{"compound": "Ge vacancy near the interface between SiO2 and relaxed Si0.25Ge0.75(001)", "system": "depth in Si0.25Ge0.75 = 4.7 Å relative to interface 2, first-shell neighbours 3×Ge, 1×Si", "method": "HSE06 hybrid DFT", "remark": "one site in one model; one charge is only metastable; includes a wider rearrangement of the stack; not converged with the cell's size; this method missed its lab check", "transition level above valence band of Si0.25Ge0.75 (-3/-4) [eV]": 1.18, "transition level below conduction band of Si0.25Ge0.75 (-3/-4) [eV]": -0.35, "transition level above valence band of amorphous SiO2 (-3/-4) [eV]": 5.55, "transition level below conduction band of amorphous SiO2 (-3/-4) [eV]": 1.92}